{"compound": "CdHgZn₂Se₄ (cadmium mercury zinc selenide)", "space_group": "Amm2, orthorhombic", "method": "Stillinger-Weber (force field)", "lowest optical phonon at the zone centre (negative if imaginary) [cm⁻¹]": 54.88}
{"compound": "SnCdTe₂ (tin cadmium telluride)", "space_group": "P3m1, trigonal", "method": "rVV10", "lowest optical phonon at the zone centre (negative if imaginary) [cm⁻¹]": 13.65}
{"compound": "intermetallic ScAuAg", "space_group": "I4mm, tetragonal", "method": "HSE12s", "lowest optical phonon at the zone centre (negative if imaginary) [cm⁻¹]": 110.2}
{"compound": "Y₂Sc₂Se₃S", "space_group": "Pm, monoclinic", "method": "PET-OMat-S (machine-learned potential)", "lowest optical phonon at the zone centre (negative if imaginary) [cm⁻¹]": 95.48}
{"compound": "intermetallic Rb₂AuBi", "space_group": "Cmcm, orthorhombic", "method": "DFT (r2SCAN)", "lowest optical phonon at the zone centre (negative if imaginary) [cm⁻¹]": 24.62}
{"compound": "K₂ZnCl₄ (potassium zinc chloride)", "space_group": "I4/mmm, tetragonal", "method": "BEEF-vdW", "lowest optical phonon at the zone centre (negative if imaginary) [cm⁻¹]": 63.47}
{"compound": "Hf₂ZrS₂Se₄", "space_group": "C2/m, monoclinic", "system": "(001) in-plane biaxial strain of -3%", "method": "PET-OMat-S+D3(BJ) (machine-learned potential)", "lowest optical phonon at the zone centre (negative if imaginary) [cm⁻¹]": 57.92}
{"compound": "Zn₆SSe₄Te", "space_group": "P3m1, trigonal", "method": "PET-MAD-S 1.6 (machine-learned potential)", "lowest optical phonon at the zone centre (negative if imaginary) [cm⁻¹]": 32.41, "mean lattice thermal conductivity at 300 K [W/(m K)]": 11.53, "lattice thermal conductivity across the c axis at 300 K [W/(m K)]": 12.48, "lattice thermal conductivity along the c axis at 300 K [W/(m K)]": 9.623, "mean lattice thermal conductivity at 300 K with a single isotope of each element [W/(m K)]": 12.01}
{"compound": "double perovskite Ba₂ZnWO₆", "system": "(110) in-plane biaxial strain of +1.2%", "method": "hybrid DFT (HSE06)", "lowest optical phonon at the zone centre (negative if imaginary) [cm⁻¹]": 104.3}
{"compound": "intermetallic Au₂AgZn", "space_group": "P4/mmm, tetragonal", "system": "at a pressure of 9 GPa", "method": "HISS", "lowest optical phonon at the zone centre (negative if imaginary) [cm⁻¹]": 79.47}
{"compound": "PtNi5", "space_group": "P4/mmm", "system": "on the lattice of CoNi5", "method": "EAM (force field)", "lowest optical phonon at the zone centre (negative if imaginary) [cm⁻¹]": 81.46}
{"compound": "intermetallic IrCuAl₂", "space_group": "Fm-3m, cubic", "method": "PET-OMat-S (machine-learned potential)", "lowest optical phonon at the zone centre (negative if imaginary) [cm⁻¹]": 116.6}
{"compound": "intermetallic Ta₂PtCu₃", "space_group": "R-3m, rhombohedral", "method": "DFT (r2SCAN)", "lowest optical phonon at the zone centre (negative if imaginary) [cm⁻¹]": 71.12}
{"compound": "Cu₂ZnBr₄ (copper zinc bromide)", "space_group": "P-42m, tetragonal", "method": "GFN1-xTB (tight binding)", "lowest optical phonon at the zone centre (negative if imaginary) [cm⁻¹]": 57.65}
{"compound": "Ba₂AlNbO₆ (barium aluminum niobium oxide)", "space_group": "Fm-3m, cubic", "system": "[111] axis strained uniaxially by +1%", "method": "DFT (r2SCAN)", "lowest optical phonon at the zone centre (negative if imaginary) [cm⁻¹]": 134.9, "mean electronic relative permittivity": 4.529, "long-wavelength refractive index (mean over directions)": 2.128, "birefringence (extraordinary less ordinary index)": 0.004}
{"compound": "3R-MoS2", "space_group": "R3m", "system": "-2% uniaxial strain along [1-100]", "method": "PET-MAD-S 1.6+D3(BJ) (machine-learned potential)", "lowest optical phonon at the zone centre (negative if imaginary) [cm⁻¹]": 264.3}
{"compound": "intermetallic V₃W₂Al", "space_group": "P4/mmm, tetragonal", "method": "DFT-PBEsol", "lowest optical phonon at the zone centre (negative if imaginary) [cm⁻¹]": 106.3, "resistivity from phonons at 300 K (in the basal plane) [μΩ cm]": 29.58, "resistivity from phonons at 300 K (along c) [μΩ cm]": 41.40, "electron-phonon coupling constant λ": 0.333, "electrons' mean free path at 300 K [nm]": 5.273}
{"compound": "TaSe₂ (tantalum selenide)", "space_group": "R-3m, rhombohedral", "system": "(0001) in-plane biaxial strain of +1%", "method": "rVV10", "lowest optical phonon at the zone centre (negative if imaginary) [cm⁻¹]": 133.8}
{"compound": "AuRhF₄ (gold rhodium fluoride)", "space_group": "Cmmm, orthorhombic", "system": "same cell size and shape as AgRhF₄", "method": "rVV10", "lowest optical phonon at the zone centre (negative if imaginary) [cm⁻¹]": -87.79}
{"compound": "In2Ge2O7", "space_group": "C2/m", "system": "on the lattice of Y2Ge2O7", "method": "DFT (r2SCAN)", "lowest optical phonon at the zone centre (negative if imaginary) [cm⁻¹]": 68.13, "mean electronic relative permittivity": 3.801, "long-wavelength refractive index (mean over directions)": 1.950}
{"compound": "rock-salt CaO", "system": "(110) in-plane biaxial strain of -1%", "method": "DFT (r2SCAN)", "lowest optical phonon at the zone centre (negative if imaginary) [cm⁻¹]": 293.6}
{"compound": "FePtRhGe (iron platinum rhodium germanide)", "space_group": "F-43m, cubic", "method": "DFT (r2SCAN)", "lowest optical phonon at the zone centre (negative if imaginary) [cm⁻¹]": -36.99}
{"compound": "Y₂Cu₆B (yttrium copper boride)", "space_group": "Fm-3m, cubic", "method": "DFT-PBEsol", "lowest optical phonon at the zone centre (negative if imaginary) [cm⁻¹]": -53.54}
{"compound": "Zn₄VPN₆", "space_group": "Cm, monoclinic", "method": "MACE-MPA-0 (machine-learned potential)", "lowest optical phonon at the zone centre (negative if imaginary) [cm⁻¹]": 113.5}